Calculated properties

BiSeO (space group I4/mmm, no. 139) was studied in DFT-r2SCAN, where its harmonic mean of the directional hole effective masses equals 0.628 mₑ.